{"formula": "monoclinic Cs2Pb3F8", "sg": "C2/m, monoclinic", "xc": "HSE06 hybrid DFT", "calculated Eg (direct) [eV]": 4.60, "bandgap calculated with spin–orbit coupling (SOC) [eV]": 4.22, "calculated minimum vertical band gap in the presence of SOC [eV]": 4.35}
{"formula": "orthorhombic FeBr2Cl", "sg": "Imm2, orthorhombic", "xc": "HSE06 hybrid DFT", "calculated Eg (direct) [eV]": 2.51}
{"formula": "orthorhombic FrCeCdSe3", "sg": "Cmcm, orthorhombic", "xc": "HSE06 hybrid DFT", "calculated Eg (direct) [eV]": 3.00}
{"formula": "cubic Ca6Sn2NF", "sg": "Fm-3m, cubic", "xc": "GW (G₀W₀@r2SCAN)", "calculated Eg (direct) [eV]": 0.88, "QP weight at the VBM": 0.72, "QP weight at the CBM": 0.71, "bandgap calculated with spin–orbit coupling (SOC) [eV]": 0.77, "calculated minimum vertical band gap in the presence of SOC [eV]": 0.77}
{"formula": "orthorhombic SrSb2S4", "sg": "Cmcm, orthorhombic", "xc": "HSE06 hybrid DFT", "calculated Eg (direct) [eV]": 0.70, "bandgap calculated with spin–orbit coupling (SOC) [eV]": 0.56, "calculated minimum vertical band gap in the presence of SOC [eV]": 0.56}
{"formula": "monoclinic Rb2NpPu2Se6", "sg": "C2/m, monoclinic", "xc": "HSE06 hybrid DFT", "calculated Eg (direct) [eV]": 1.88}
{"formula": "monoclinic HgNO2", "sg": "P21/c, monoclinic", "xc": "HSE06 hybrid DFT", "calculated Eg (direct) [eV]": 3.32, "bandgap calculated with spin–orbit coupling (SOC) [eV]": 3.22, "calculated minimum vertical band gap in the presence of SOC [eV]": 3.30}
{"formula": "RaSrCaSeO6", "sg": "F-43m", "xc": "HSE06 hybrid DFT", "calculated Eg (direct) [eV]": 4.25, "bandgap calculated with spin–orbit coupling (SOC) [eV]": 4.24, "calculated minimum vertical band gap in the presence of SOC [eV]": 4.24}